{"formula": "slab model of the monoclinic HfO₂ (011) surface (P21/c, free-standing, 6 cation layers)", "case": "clean surface", "xc": "r2SCAN on r2SCAN+rVV10 geometries", "remark": "not checked against measurements", "surface energy γ (mean of both faces) [J/m^2]": 1.75, "energy with respect to the bulk monoclinic (P21/c) phase [meV per cation]": 677.3, "magnitude of the vacuum-level step across the film [eV]": 0.00}
{"formula": "slab model of the monoclinic ZrO₂ (1̄01) surface (P21/c, free-standing, 8 cation layers)", "case": "clean surface, 1×2 supercell", "xc": "LDA on r2SCAN+rVV10 geometries", "remark": "not checked against measurements", "surface energy γ (mean of both faces) [J/m^2]": 1.52, "energy with respect to the bulk monoclinic (P21/c) phase [meV per cation]": 419.0, "magnitude of the vacuum-level step across the film [eV]": 0.00}
{"formula": "slab model of the orthorhombic Pca21 Hf₀.₅Zr₀.₅O₂ (110) surface (free-standing, 4 cation layers)", "case": "Ps along c, interleaved Hf and Zr atomic layers, nothing adsorbed", "xc": "PBEsol on r2SCAN+rVV10 geometries", "remark": "not checked against measurements", "surface energy γ (mean of both faces) [J/m^2]": 1.51, "energy with respect to the bulk monoclinic (P21/c) phase [meV per cation]": 925.2, "relative energy of the parent bulk polymorph, referenced to bulk monoclinic P21/c [meV per cation]": 55.8, "magnitude of the vacuum-level step across the film [eV]": 0.00}